Simulation summary

With PBEsol, we obtain for TiTaNbRu3 intermetallic (P3m1) a directionally averaged bare plasma frequency of 4.364 eV, a Drude ħω_p (ab-plane component) of 4.107 eV, a Drude ħω_p (c-axis component) of 4.838 eV, a (ρλ)_avg over directions of 8.349 10⁻¹⁶ Ω m², a ρ0λ within the basal plane of 9.060 10⁻¹⁶ Ω m² and an out-of-plane (c-axis) ρλ product of 7.216 10⁻¹⁶ Ω m².

Calculations on CsKTe (P42/mmc) with r2SCAN (remark: without LO-TO splitting) yield a maximum zone-center phonon frequency (no LO-TO splitting) of 106 cm-1.